Simulation summary

PdCo₂Fe₄Mn (space group P4/mmm) was studied in HSE (remark: doubtful: it includes the strain energy of another functional's geometry), where its ΔE relative to the I4/mmm configuration equals 29.33 meV per atom. AgTi₂ (space group Cmmm) was studied in vdW-DF-cx (remark: doubtful: it includes the strain energy of another functional's geometry), where its ΔE relative to the I4/mmm configuration equals 168.8 meV per atom. Mo₅W₂Ta (space group P4₂/mmc) was studied in LDA (remark: doubtful: it includes the strain energy of another functional's geometry), where its ΔE relative to the I4/mmm configuration equals 1.266 meV per atom. NiCoSc₆ (space group Cmmm) was studied in BEEF-vdW (remark: doubtful: it includes the strain energy of another functional's geometry), where its ΔE relative to the I4/mmm configuration equals -1.080 meV per atom. Within HSE, Ag₂LiCl₃ (space group Cmcm) (remark: doubtful: it includes the strain energy of another functional's geometry) is found to have a ΔE relative to the I4/mmm configuration of -5.379 meV per atom. AuAgRh₂Ba₄N₂ (space group P4/mmm) (P4/mmm ordering, 0% unlike pairs) was studied in r2SCAN+SOC (remark: doubtful: it includes the strain energy of another functional's geometry), where its ΔE relative to the I4/mmm configuration equals -1.517 meV per atom. Ti5CuNi2 (space group P42/mmc) was studied in LDA (remark: doubtful: it includes the strain energy of another functional's geometry), where its ΔE relative to the I4/mmm configuration equals -3.939 meV per atom. CdSn₂S₃ (space group Cmmm) (Amm2 configuration) was studied in OFR2 (remark: doubtful: it includes the strain energy of another functional's geometry), where its ΔE relative to the I4/mmm configuration equals 7.625 meV per atom.